{"formula": "LaCoP", "sg": "I4₁md", "case": "same cell size and shape as LaRhP", "xc": "HSE06", "net magnetic moment μ [μB/atom]": 0.3}
{"formula": "LiScAlBiO₆", "sg": "R3", "case": "-1.5% axial strain in the [11̄00] direction", "xc": "r2SCAN", "frequency of the lowest Γ-point optical mode (negative values denote imaginary frequencies) [cm^-1]": 173.2, "average high-frequency dielectric constant": 4.584, "isotropically averaged refractive index n(λ → ∞)": 2.141}
{"formula": "Mg2ZrTi", "sg": "P4mm", "xc": "PET-OMAD-S (machine-learned potential)", "frequency of the lowest Γ-point optical mode (negative values denote imaginary frequencies) [cm^-1]": 120.7}
{"formula": "NaVNiAs₂", "sg": "I4̄m2", "xc": "r2SCAN", "bulk modulus B0 [GPa]": 42}